{"formula": "LaAu2Si2", "sg": "I4/mmm", "case": "crystal structure from r2SCAN", "xc": "r2SCAN+SOC", "⟨v_F⟩ [×10⁵ m/s]": 8.15}
{"formula": "Lu3Ir2Ge3", "sg": "Cmcm", "case": "crystal structure from r²SCAN, cell edges a, b, c in order of increasing length", "xc": "HSE06", "⟨v_F⟩ [×10⁵ m/s]": 6.04}
{"formula": "Zr2Ni2Sn", "sg": "P42/mnm", "case": "r2SCAN structure", "xc": "PBEsol", "⟨v_F⟩ [×10⁵ m/s]": 2.78}
{"formula": "L12 CuAu3", "case": "crystal structure from r2SCAN", "xc": "HSE06", "⟨v_F⟩ [×10⁵ m/s]": 13.0}
{"formula": "BaCu2Ga", "sg": "R-3m", "case": "crystal structure from r2SCAN", "xc": "r2SCAN", "⟨v_F⟩ [×10⁵ m/s]": 8.02}
{"formula": "Ni3Sn", "sg": "Pmmn", "case": "r²SCAN meta-GGA geometry, axes labelled b, c, a from longest to shortest", "xc": "HSE06", "⟨v_F⟩ [×10⁵ m/s]": 6.44}
{"formula": "Sc5Pt9Si7", "sg": "P-6", "case": "crystal structure from r2SCAN", "xc": "r2SCAN", "⟨v_F⟩ [×10⁵ m/s]": 2.76}
{"formula": "Rb3Cu8S6", "sg": "C2/m", "case": "r2SCAN structure, axes b < c < a", "xc": "HSE06", "⟨v_F⟩ [×10⁵ m/s]": 2.86}
{"formula": "TiPt8", "sg": "I4/mmm", "case": "crystal structure from r2SCAN", "xc": "r2SCAN+SOC", "⟨v_F⟩ [×10⁵ m/s]": 4.24}
{"formula": "Nb4CuSi", "sg": "P4/mcc", "case": "crystal structure from r2SCAN", "xc": "LAK", "⟨v_F⟩ [×10⁵ m/s]": 3.02}
{"formula": "Ca2Pd2Ge", "sg": "Fdd2", "case": "after r2SCAN structural relaxation, unit cell with c < a < b", "xc": "HSE06", "⟨v_F⟩ [×10⁵ m/s]": 3.98}
{"formula": "La2Cu2In", "sg": "P4/mbm", "case": "r2SCAN structure", "xc": "HSE06", "⟨v_F⟩ [×10⁵ m/s]": 4.58}
{"formula": "MgPd2", "sg": "Pnma", "case": "r2SCAN structure, axes b < a < c", "xc": "HSE06", "⟨v_F⟩ [×10⁵ m/s]": 10.3}
{"formula": "CaPdAl", "sg": "Pbcm", "case": "r2SCAN structure, axes c < a < b", "xc": "HSE06", "⟨v_F⟩ [×10⁵ m/s]": 6.99}
{"formula": "TlMo6S8", "sg": "R-3", "case": "r2SCAN structure", "xc": "HSE06", "⟨v_F⟩ [×10⁵ m/s]": 1.69}
{"formula": "ScAgGe", "sg": "P-62m", "case": "crystal structure from r2SCAN", "xc": "LAK", "⟨v_F⟩ [×10⁵ m/s]": 3.37}